Calculated properties

formula & space group & method & result \\
\hline
LaAc3Cr4O12 & Pm, No. 6 & r2SCAN+U & theoretical band gap 2.89 eV \\
Sc4PdSnO & Cmcm & r2SCAN meta-GGA & absorption of a small sphere in water (400 to 700 nm) 18 μm²/μm³; absorption of a small sphere in water (700 to 1350 nm) 6.0 μm²/μm³ \\
KNaCuBr4 & P-1 & HSE06 hybrid DFT & theoretical band gap 1.81 eV \\
NaMn5Br12 & C2/m, No. 12 & r2SCAN+U+rVV10 shifted to the HSE06 gap & refractive index at 589 nm (at 25° from a) 1.72; refractive index at 589 nm (at 38° from c) 1.93; refractive index at 589 nm (at 45° from b) 1.96 \\